First-principles data

1. Au3Li (P4/mmm, #123): r²SCAN density 15.13 g/cm3, mean nearest-neighbour (NN) spacing 2.766 Å, a-axis lattice constant 2.813 Å, c 8.292 Å, mean bond length between the Li site and its 12 nearest neighbours 2.772 Å